Formula  Symmetry  Case  Method  Remark  Result
Hg₃As₂Cl₂  No. 2  -  DD-r²SCANH  -  calculated largest eigenvalue gap in the neighborhood of the Fermi level 1.785 eV; calculated occupied-unoccupied gap 1.785 eV
RbZn4As3  P4/mmm  Sn substituting for As (8-fold site), 1 in 12  DFT-r2SCAN  -  length of lattice vector a 4.145 Å; cell length c 10.53 Å; average nearest-neighbor distance at the 8-coordinate dopant site 2.715 Å; ΔV/V (per-atom volumes) 1.017 %
Rh4Zn2SnSi  P4/mmm  neutral C interstitial, 32-atom cell, from the pure elements  SCAN+rVV10  doubtful: it includes the strain energy of another functional's geometry  defect formation energy 2.2 eV
Mg2Cd8S6TeSe3  Pm  -  PET-OMAD-S (machine-learned potential)  -  formation energy per atom -0.7 eV per atom
Bi₃Te₂Se  No. 164  neutral missing Te atom (site 2 of 2), 36-atom cell, μ_i = μ_i(pure element)  r²SCAN+rVV10  -  defect formation energy 1.9 eV
ordered AlP₀.₇₅As₀.₂₅  No. 156  Si at the As position, substitution level 1/4  DFT-r2SCAN  doubtful: the moment doesn't fit the electron count, so bands are partly filled on this k-mesh  net spin magnetisation per cell 0.556 μ_B; maximum atom-resolved spin moment 0.098 μ_B
Ba₂Pt₆GaAs  No. 166  -  DFT-HSE06  doubtful: it includes the strain energy of another functional's geometry  formation energy per atom -0.8 eV per atom
Ga₆Al₂N₇P  No. 156  As at the N position (site 3 of 7), 3.57% As doping  r²SCAN+SOC  -  electronic DOS in a window of about ±0.4 eV centered on the Fermi energy 0.036 states/eV per atom
ordered Mg₀.₅Zn₀.₅Sn₂O₃  -  neutral antisite Mg on the Sn sublattice (site 3 of 4) in a sheet, 36-atom supercell  DFT-r2SCAN  doubtful  electron affinity (EA) 2.6 eV
ordered MgS₀.₅Se₀.₅(100) slab  No. 59  t_film = 3.8 Å  HSE06@PBE  -  calculated minimum direct band gap 2.897 eV
Zr₃InCN  No. 164  neutral missing Zr atom (next to 3 C), 36-atom cell, μ_i = μ_i(pure element)  DFT-HSE06  doubtful: it includes the strain energy of another functional's geometry  defect formation energy 5.7 eV
CoNi  No. 12  -  DFT-PBEsol  -  separation of the closest pair of atoms 2.434 Å
FePd₃Cu(110) slab  No. 63  t_film = 7.6 Å  MS-B86bl  -  electron work function 4.4 eV
Ta₃TiC₃Si(010) slab  No. 8  t_film = 6.1 Å  DFT-r2SCAN  -  electronic DOS in a window of about ±0.2 eV centered on the Fermi energy 0.240 states/eV per atom
AuRhO₂(101̄0) slab  No. 194  t_film = 13.3 Å  HISS+SOC  -  calculated energy gap 1.5 eV
ordered W₀.₇₅Mo₀.₂₅S₁.₇₅Se₀.₂₅  No. 6  -  rev-vdW-DF2  -  V/N 18 A^3/atom
Cr₅B₂Ge  No. 140  neutral missing Cr atom (3-fold site), 32-atom cell, μ_i = μ_i(pure element)  DFT-r2SCAN  -  defect formation energy 1.1 eV
beta-zirconium molybdate  -  Ta at the Mo position, substitution level 1/8  DFT-r2SCAN  -  length of lattice vector a 11.60 Å; length of lattice vector b 7.801 Å; cell length c 7.510 Å; average nearest-neighbor distance at the 5-coordinate dopant site 1.954 Å; ΔV/V (per-atom volumes) -0.275 %
NbPtSi  No. 62  -  r²SCAN+rVV10  doubtful: it includes the strain energy of another functional's geometry  formation energy per atom -0.9 eV per atom
In₄N₃P  No. 6  neutral interstitial P, 32-atom supercell  DFT-r2SCAN  -  net spin magnetisation per cell 1 μ_B; maximum atom-resolved spin moment 0.203 μ_B
V4CrCo  P4/mmm  (110) surface, 6.1 Å film  DFT-r2SCAN  doubtful  electronic DOS in a window of about ±0.2 eV centered on the Fermi energy 0.832 states/eV per atom; spin polarization near E_F 8.23 %; maximum atom-resolved spin moment 2.702 μ_B
ordered Zr₃Mo₀.₅W₀.₅N₆  No. 8  -  DFT-HSE06  -  ρ_calc 6.695 g/cm³; average nearest-neighbor distance 1.973 Å; length of lattice vector a 10.90 Å; length of lattice vector b 8.553 Å; cell length c 5.296 Å; angle between the a and c axes of the conventional cell 90.14 degrees
CsYbCoS3  Cmcm  neutral Yb interstitial, 36-atom cell, from the pure elements  DFT-r2SCAN  doubtful: it includes the strain energy of another functional's geometry  defect formation energy -4.3 eV
RhCuAl2  Fm-3m  Pb substituting for Al, 1 in 16  DFT-HSE06  -  electronic DOS in a window of about ±0.4 eV centered on the Fermi energy 0.304 states/eV per atom